DFT results

We ran DFT-PBEsol on adsorbed Cl* on the (110) facet of W [Im-3m, no. 229] (Cl adsorbed at the step of unreconstructed vicinal (5 4 -1), binding to 2 W on the terrace and 1 at the foot of the step, 11.6 Å wide terraces, one Cl every 8.2 Å along the [1-11] step direction) and found that its vertical position with respect to the bulk-terminated step edge (positive upward) is -0.35 Å, its lateral position relative to the bulk-terminated step edge (lower-terrace side positive) is 3.23 Å and its closest Cl-W contact is 2.44 Å. We ran DFT-PBEsol on the magnesium impurity atom on the (100) facet of Cu [Fm-3m, no. 225] (stepped (9 -1 1) surface without reconstruction, 11.4 Å terraces, steps parallel to [011], one step-edge Cu replaced by Mg every 7.6 Å along the step) and found that its vertical position with respect to the bulk-terminated step edge (positive upward) is 0.28 Å, its lateral position relative to the bulk-terminated step edge (lower-terrace side positive) is 0.05 Å and its closest Mg-Cu contact is 2.61 Å.